Compound, Space group, Functional, Remark, Enthalpy of formation [eV/atom]
monoclinic CuBa2TeO6, C2/m, RPBE, it relaxed far from the starting structure, -1.6